First-principles data

CSe₂ (space group P4₂/mnm), under a pressure of 3 GPa, starting symmetry P42/mnm / rVV10 / theoretical bandgap energy: 1.16 eV
PTa (space group I4₁md), biaxially strained by -1.5% in the (100) plane / SCAN / elastic strain energy: 8.028 meV/atom / mean in-plane normal stress in the tension-positive convention: -5.590 GPa
AlF₆K₂ (space group P3̄m1), at 20 GPa / OFR2 / mean atomic volume: 10.4 Å3/atom
Cu₂GeS₄Zn (space group Ama2) / DFT-r2SCAN / D_calc: 4.329 g cm⁻³ / average nearest-neighbor distance: 2.257 Å / unit cell dimension a: 7.715 Å / lattice parameter b: 7.476 Å / unit cell dimension c: 10.46 Å / ⟨dNN⟩ (Zn site, 4-fold coordination): 2.355 Å [expt.: Cu2GeS4Zn (orthorhombic, Pmn21): density = 4.34 g/cm³ (experimental density)]
ordered In₀.₂₅Al₀.₇₅As (space group I4/mmm) / GFN1-xTB (tight binding) / mean atomic volume: 16.8 Å3/atom
PtSe₆SnZr (space group P3m1), biaxially strained by +1% in the (0001) plane / HSE06+D3 / theoretical bandgap energy: 0.54 eV
ordered Hg₀.₅Cd₀.₅S₀.₅Te₀.₂₅Se₀.₂₅ (space group P4/mmm) / MS-B86bl / N(E) within ~0.2 eV of EF: 0.309 states/eV per atom
F₆GeMg (space group P3̄1c) / DFT-PBEsol / mean atomic volume: 11.6 Å3/atom
Al₂GeMn (space group Cmcm), (001)-layered antiferromagnetic order / PBEsol+SOC (remark: doubtful: the average over energy may be far from the value at the Fermi level itself, and can even change the other way) / N(E) within ~0.4 eV of EF: 0.417 states/eV per atom
CsCuRb₄Sb₂ (space group R3̄m), +1.5% shear deformation between [0001] and [11̄00] / DFT-HSE06 / theoretical Eg^dir: 1.630 eV / elastic strain energy: -0.676 meV/atom / shearing stress: 0.022 GPa
Se₂Y₃ (space group R3̄m), keeping the In₃Se₂ lattice / DFT-PBEsol / N(E) within ~0.2 eV of EF: 0.920 states/eV per atom
MoV₁₁ (space group Immm), uniaxial [010] strain of +0.75% / DFT-HSE06 / N(E) within ~0.4 eV of EF: 1.185 states/eV per atom